{"formula": "YSc2Pd3", "sg": "P4/mmm", "xc": "HSE06 hybrid DFT", "remark": "doubtful: it includes the strain energy of another functional's geometry", "ΔHf [eV per atom]": -1.04}
{"formula": "PdAg4Zn5", "sg": "P4/mmm", "xc": "MACE-MPA-0 (machine-learned potential)", "ΔHf [eV per atom]": -0.15}
{"formula": "LuScS2Br2", "sg": "Pmm2", "case": "atomically thin sheet, 1-layer-thick film", "xc": "MACE-MPA-0+D3(BJ) (machine-learned potential)", "ΔHf [eV per atom]": -2.08}
{"formula": "wolframite-type FeVO4", "sg": "P2/c", "expt.": "FeVO4 (P-1): formation enthalpy = -2.0072 eV/atom (298 K)", "xc": "GGA-PBEsol", "remark": "not the ground state", "ΔHf [eV per atom]": -1.86}
{"formula": "HgIn2PbI2Cl2", "sg": "Cm", "xc": "LAK", "remark": "doubtful: it includes the strain energy of another functional's geometry", "ΔHf [eV per atom]": -0.94}
{"formula": "Hf5CN4", "sg": "C2/m", "xc": "optB88-vdW", "remark": "doubtful: it includes the strain energy of another functional's geometry", "ΔHf [eV per atom]": -1.91}
{"formula": "Ag2HgGeSeTe3", "sg": "Cm", "xc": "PET-MAD-S 1.6 (machine-learned potential)", "ΔHf [eV per atom]": -0.15}
{"formula": "ordered In0.5Ga0.5P0.25Sb0.75", "sg": "Amm2", "xc": "r2SCAN meta-GGA", "ΔHf [eV per atom]": -0.22}